formula  space group  method  softest optical mode frequency at q = 0 (negative if unstable) [1/cm]
C4Ta2TiV  R3m  PET-OMAD-S (machine-learned potential)  94.58
Hf4TiBN4  I4/m  MACE-MPA-0 (machine-learned potential)  112.6